Calculated properties

Q: What does PBEsol give for the (010) SrMg5In6 surface (space group Cmmm) (t_film = 21.2 Å)?
A: The work function is 3.83 eV.